{"formula": "quartz (silica)", "sg": "P3₂21", "case": "magnesium–sulfur complex (Mg_Si–S_O), charge -1, spin 1/2, about C1 symmetry, nucleus: S with 1 Si at 2.08 Å and 1 Mg at 2.53 Å, part of the defect and with the most spin", "xc": "PBEsol on HSE06 geometries", "remark": "the isotropic part lacks core polarization", "isotropic ³³S hyperfine coupling a [MHz]": 25.9, "axial ³³S hyperfine coupling b (A∥ = a + 2b) [MHz]": 68.1}
{"formula": "wurtzite zinc oxide", "sg": "P6₃mc", "case": "sodium–sulfur complex (Na_Zn–S_O), charge 0, spin 1/2, about C3v symmetry, nucleus: S with 3 Zn at 2.28 Å and 1 Na at 2.60 Å, part of the defect and with the most spin", "xc": "DD-PBE0 on HSE06 geometries", "remark": "this charge is never the stable one; the isotropic part lacks core polarization", "isotropic ³³S hyperfine coupling a [MHz]": 10.6, "axial ³³S hyperfine coupling b (A∥ = a + 2b) [MHz]": 64.6}